Q: What does PBEsol+SOC give for Chevrel-phase Mo$_{6}$S$_{8}$U?
A: The net moment is 0.11 μB/atom.

Q: What does r²SCAN+rVV10 give for Co$_{3}$Cr$_{2}$Mn (C2/m, #12) (constrained to the MnPt$_{2}$Co$_{3}$ lattice)?
A: The density of states within about 0.2 eV of the Fermi level is 1.093 states/eV per atom, the spin polarisation near the Fermi level is 48.68 % and the largest spin moment on one atom is 3.845 μB.